Computed values

Calculations on the (110) Fr3IrF6 surface (Fm-3m, no. 225) (d_slab = 10.2 Å) with HSE12s yield a computed direct band gap of 3.244 eV. With HSE06, we obtain for tungsten at the vanadium position in Sc2VNi9 (P4/mmm, no. 123) (site fraction 1/4) a density of states within about 0.4 eV of the Fermi energy of 0.252 states/eV per atom. With HSE06, we obtain for Ta4CoIr3Ge4 (R3m, no. 160) a computed E_g of 0.00 eV. With HSEsol, we obtain for a (11-20)-oriented slab of Rb3HCl2 (film thickness ~9 Å, {110}-oriented with respect to the parent cubic axes, Cs in place of the outermost Rb) an electron affinity χ of 0.74 eV. Calculations on the (001) Zr5C4N surface (Immm, no. 71) (d_slab = 16.4 Å) with HSE06 yield a computed E_g of 0.00 eV. Calculations on Cu4Al3 (R3, no. 146) with PBEsol yield a bulk modulus of 131 GPa. With r2SCAN, we obtain for the (100) In2AlSb3 surface (Pmmn, no. 59) (d_slab = 12.5 Å) a density of states within about 0.2 eV of the Fermi energy of 0.377 states/eV per atom. With HSE06, we obtain for titanium at the manganese position in MgMn2O4 (Fddd, no. 70) (site fraction 1/8) (remark: doubtful) a computed maximum gap around the Fermi energy of 1.871 eV. With HSE06, we obtain for germanium at the gallium position (site 2 of 3) in Y2Pt3PdGa4 (C222, no. 21) (site fraction 1/12) an energy of substitution of 0.18 eV. With PBEsol, we obtain for the (110) Ti2GeSi3 surface (Pmm2, no. 25) (d_slab = 6.7 Å) a γ_surf of 1.58 J/m². With OFR2, we obtain for Cs2Ga2AsPO (Cm) (remark: doubtful) a directional harmonic mean hole mass ⟨1/m_h*⟩⁻¹ of 0.558 mₑ. Calculations on the (001) SmOF surface (Pnma, no. 62) (d_slab = 3.4 Å) with HSE12 yield a highest spin magnetic moment among all atomic sites of 4.850 μB. With r2SCAN, we obtain for manganese at the tantalum position in Ta2O5 (Cmmm, no. 65) (site fraction 1/12) an energy of substitution of 6.69 eV. With PBEsol, we obtain for Mn2AgAl3 (P4/mmm, no. 123) a bulk modulus of 129 GPa. Calculations on CsRu2As2 (I4/mmm, no. 139) with PBEsol+DMFT yield a highest long-lived on-site d-electron moment in the paramagnetic (PM) phase of 0.129 μB, a maximum instantaneous local moment of a d shell of 1.499 μB and a quasi-particle mass in units of the bare band mass of 1.184. Calculations on the (110) BaPtPdAl2 surface (Cmme, no. 67) (d_slab = 8.9 Å) with HSE06 (remark: doubtful: it includes the strain energy of another functional's geometry) yield a γ_surf of 0.83 J/m².